Calculated properties

Crystal & Space group & System & Theory & Result & lab value \\
\hline
half-Heusler PtYSb & - & - & DFT-PBE & E$_{form}$ -1.22 eV per atom & - \\
Pb$_2$RbCl$_5$ & P2$_1$/c, #14 & r2SCAN+rVV10 optimized structure & r2SCAN0 & computed direct band gap 5.72 eV & band gap = 4.83 eV (monoclinic) \\